According to MACE-MPA-0+D3(BJ) (machine-learned potential), CsCaBr2Cl (space group Cmmm, No. 65) has an elastic Debye temperature of 181.3 K.
At the DFT-PBEsol level, Al6BSb7 (space group R3m, No. 160) shows an elastic Debye temperature of 285.8 K.
According to SG4, NaTlSe2S (space group Cm, No. 8) has an elastic Debye temperature of 145.3 K.
According to DFT-PBEsol, Ta4C3Si (space group Pmm2, No. 25) has an elastic Debye temperature of 373.1 K.
According to DFT-PBEsol, HfNb3S6 (space group R-3, No. 148) has an elastic Debye temperature of 354.4 K.
At the DFT-PBEsol level, Zr10AgAu (space group C2/m) shows an elastic Debye temperature of 223.7 K.
At the MACE-MPA-0 (machine-learned potential) level, Y3LuGa4 (space group Cm) shows an elastic Debye temperature of 270.5 K.
At the DFT-r2SCAN level, NbCr2C2N (space group Amm2, No. 38) shows an elastic Debye temperature of 877.1 K.
At the SevenNet-0 (machine-learned potential) level, InSn3C3N (space group Pm, No. 6) shows an elastic Debye temperature of 405.3 K.
At the DFT-PBEsol level, SrAlInSnO6 (space group R3) shows an elastic Debye temperature of 481.1 K.
According to SOGGA, MgNi2Ga (space group P4/mmm, No. 123) has an elastic Debye temperature of 381.9 K.
According to DFT-r2SCAN, LuBO3 (space group Pmmn, No. 59) has an elastic Debye temperature of 384.8 K.
At the PET-OMAD-S (machine-learned potential) level, Hg3PbS4 (space group P-43m) shows an elastic Debye temperature of 110.5 K.
According to LC-ωPBE, CsRbPdCl4 (space group Pmmm, No. 47) has an elastic Debye temperature of 144.4 K.
At the GAM level, YAlGa (space group P-6m2, No. 187) (remark: doubtful: it relaxed to a cell whose proportions differ from the given one's by over 8%) shows an elastic Debye temperature of 485.6 K.
According to PBEsol+U, ScAuO2 (space group R-3m, No. 166) has an elastic Debye temperature of 317.4 K.
According to DFT-HSE06, Ti2PdCu (space group P4/mmm, No. 123) has an elastic Debye temperature of 338.4 K.
According to PET-OMat-S (machine-learned potential), Cu2CrInO4 (space group C2/m, No. 12) (remark: not the ground state) has an elastic Debye temperature of 357.2 K.
According to DFT-HSE06, Ti2N2S (space group I4/mmm, No. 139) has an elastic Debye temperature of 487.6 K.
According to DFT-HSE06, LaPt2Al (space group R-3m, No. 166) has an elastic Debye temperature of 222.2 K.
At the DFT-PBEsol level, Sc6BiAs2Se3 (space group C2/m, No. 12) shows an elastic Debye temperature of 357.9 K.
According to DFT-r2SCAN, LiAg5Sb2O8 (space group P-4, No. 81) has an elastic Debye temperature of 193.7 K.
According to DFT-HSE06, MoPd3 (space group Pmmn, No. 59) has an elastic Debye temperature of 358.8 K.
At the DFT-PBEsol level, Ta2TiMoSi4 (space group Pmm2, No. 25) shows an elastic Debye temperature of 346.4 K.
According to HSE03, Ga4NP2Sb (space group P-4m2, No. 115) has an elastic Debye temperature of 390.8 K.
According to DFT-PBEsol, Nb2IrCo5 (space group Amm2, No. 38) has an elastic Debye temperature of 498.5 K.
According to PET-MAD-S 1.6 (machine-learned potential), GaAl2PSb2 (space group Imm2, No. 44) has an elastic Debye temperature of 312.7 K.
According to DFT-PBEsol, InGa3Sb4 (space group I-42m, No. 121) has an elastic Debye temperature of 235.7 K.
At the PET-OMat-S (machine-learned potential) level, CdPb3Se4 (space group Pm-3m, No. 221) shows an elastic Debye temperature of 191.9 K.
At the DFT-PBEsol level, ZnIn4P4Se (space group R3m) shows an elastic Debye temperature of 287.3 K.
At the AM05 level, LuOH (space group R-3m, No. 166) shows an elastic Debye temperature of 381.9 K.
At the PET-MAD-S 1.6 (machine-learned potential) level, Mg2Cd4TeSSe4 (space group C2/m, No. 12) shows an elastic Debye temperature of 274.5 K.